Calculated properties

compound & symmetry & case & theory & remark & result \\
\hline
Zr$_3$Si$_5$C$_8$ & #156 & boron on the carbon site (site 5 of 8), 1 in 24 & DFT (r2SCAN) & - & a-axis lattice constant 3.268 angstrom; unit-cell edge length c 21.87 angstrom; ⟨d$_{NN}$⟩ (dopant site, 3-fold coordination) 2.035 angstrom; change in average atomic volume 0.822 % \\
Ti5Ta5Si6 & Amm2 & - & DFT (r2SCAN) & - & a-axis lattice constant 5.065 angstrom; lattice constant b 13.16 angstrom; unit-cell edge length c 7.367 angstrom \\
CeGaO3 & Pnma & - & optPBE-vdW & - & largest local spin magnetic moment μ$_{spin}$ 0.976 μ_B \\
MoAl & - & (100) film, about 8 Å thick & v2-sregTM & - & work function 4.20 eV \\
HfTeSe$_4$ & - & free-standing 2D crystal & DFT (r2SCAN) & - & ionisation energy 5.83 eV \\
NbV2Ga2 & C2/m & - & DFT (PBEsol) & without LO-TO splitting & maximum zone-center phonon frequency (no LO-TO splitting) 284 cm^-1 \\
Zr$_5$GaSn$_3$ & #193 & arsenic on the tin site, 1 in 12 & OFR2 & - & N(E) within ~0.4 eV of E$_F$ 0.613 states/eV per atom \\
Ga$_2$SeS & - & bismuth on the selenium site in a sheet, 1 in 8 & DFT (PBEsol) & - & substitutional energy 2.45 eV \\
Zr2Zn3In3 & Pmmm & Mo substituting for Zr, 1 in 8 & SevenNet-l3i5 (machine-learned potential) & - & substitutional energy 1.75 eV \\
Cs$_5$KBi$_2$ & #187 & neutral vacant potassium site, 32-atom cell, from the pure elements & DFT (r2SCAN) & - & formation enthalpy 1.16 eV \\
(10$\bar{1}$0)-oriented HfZr$_2$C$_3$ surface & #164 & 11.4 Å film & r2SCAN+rVV10+SOC & - & work function 3.63 eV \\
Ta$_{12}$OsRu$_3$ & #139 & - & PET-OMat-S (machine-learned potential) & - & transverse acoustic velocity v$_T$ in polycrystalline form 2.329 km/s; elastic-constant Debye temperature T$_D$ 301.6 K \\
(100)-oriented Co$_4$PtNi$_8$ surface & #12 & 7.8 Å film & DFT (PBEsol) & - & surface energy per unit area 2.81 J/m2 \\
germanium(IV) selenide (GeSe$_2$) & #122 & molybdenum on the germanium site, 1 in 10 & optB88-vdW & - & calculated ε(lowest unoccupied) − ε(highest occupied) 0.503 eV \\
EuCuSb & P63/mmc & Ge substituting for Sb, 1 in 8 & DFT (PBEsol) & - & a-axis lattice constant 4.405 angstrom; unit-cell edge length c 8.157 angstrom; ⟨d$_{NN}$⟩ (dopant site, 3-fold coordination) 2.420 angstrom; change in average atomic volume -1.534 % \\
Nb$_5$MoC$_6$ & #189 & - & DFT-LDA & doubtful: it includes the strain energy of another functional's geometry & energy of mixing ΔE$_{mix}$ (reference states: MoC and NbC, both in space group P$\bar{6}$m2) 10.33 meV/atom \\